r2SCAN+U+rVV10 predicts that In2TiF6 in C2/m has a hole density of states mass of 0.73 m_e, an effective density of valence states at 300 K of 1.6e+19 per cm³ and a distance to the next valence band of 2.62 eV.
r2SCAN+rVV10 gives triclinic C₁₇H₁₄Cl₂O₃ in P1̄, #2 a mean Bader basin volume (C) of 9.6 Å³, a mean Bader basin volume (H) of 6.0 Å³, a mean Bader basin volume (O) of 15.4 Å³ and a mean Bader basin volume (Cl) of 30.0 Å³.